Computed values

At the HSE06 hybrid DFT level, tetragonal Fe₂CoPtNi₂ (space group P4mm) (-2.4% biaxial strain in the (110) plane, other dimensions held) (remark: doubtful: it relaxed to a cell whose proportions differ from the given one's by over 8%) shows a density of states within about 0.2 eV of the Fermi level of 0.300 states/eV per atom, a spin polarisation near the Fermi level of -30.33 %, a largest spin moment on one atom of 3.415 μB and a mean in-plane stress, positive in tension of -7.326 GPa.

According to r2SCAN meta-GGA, hexagonal RbLuS₂ (space group P6₃/mmc) (on the lattice of RbScS2) has a mean distance to the nearest neighbour of 2.802 Å and a mean distance from the Lu site to its 6 nearest neighbours of 2.665 Å.